monoclinic hafnia, indium-for-hafnium substitution, net charge -1 e; DFT-r2SCAN; shortest In–O interatomic distance 2.10 Å; bond-stretching force constant k between In and its nearest O neighbor 7.4 eV/Å²; d(In–O) for the 2nd closest O atom 2.11 Å; bond-stretching force constant between indium and its 2nd closest oxygen atom 6.5 eV/Å²; interatomic distance r(In–O) to the 3rd closest O atom 2.17 Å; In–O stretching force constant for the 3rd nearest O atom 4.3 eV/Å²